DFT results

Compound, Symmetry, Case, Functional, Remark, Result
diamond cubic Si, Fd-3m, "Ge on Si's site, in the growth that favours it most, with chemical potentials relative to the elements of 0 eV for Ge and 0 eV for Si", r2SCAN with HSE06 band edges, not checked against measurements, formation energy with Fermi level at valence band top (charge 0) 0.04 eV; formation energy with Fermi level in mid gap 0.04 eV
dissociation of adsorbed Cp into adsorbed cyclo[CCHCHCHCH] and an adsorbed H atom on the Si-terminated NbSi2(10-12) surface, -, -, harmonic transition-state theory on r2SCAN+rVV10//rev-vdW-DF2, the same calculation in rev-vdW-DF2 missed its lab check on barriers, log10 of the forward rate constant in s⁻¹ (200 °C) 4.1; log10 of the forward rate constant in s⁻¹ (300 °C) 5.7; log10 of the forward rate constant in s⁻¹ (400 °C) 6.9
"dehydrated amorphous SiO2 with 1.4 free OH groups per nm² and strained, exposed Si atoms", -, "reaction [C6H6N]* + Ru(tmm)(CO)3 → [C6H6N]Ru(tmm)(CO)2* + CO (Ru(tmm)(CO)3 = tricarbonyl(trimethylenemethane)ruthenium) at a full inhibitor layer of aniline (bound by aniline → C6H6N* + H*; 1.4 per nm²), less one molecule per cell,, slab cell with a surface area of 1.45 nm²", HSE06-D3(BJ)//r2SCAN+rVV10, not checked against measurements; an unconfirmed saddle; one patch of a glass that a learned potential made; the slab has a lower form, transition-state energy (relative to the separated reactants) 1.40 eV; activation barrier (from the adsorbed state) 2.13 eV
aqueous species RuF(OH)5²⁻, -, "octahedrally coordinated, triplet spin state", B3LYP-D4/C-PCM with 12 explicit outer waters, a species may have a lower form, mean bond length from Ru to F 2.028 Å; mean bond length from Ru to hydroxide 1.990 Å; number of hydrogen bonds donated to the outer waters 4; number of hydrogen bonds accepted from the outer waters 10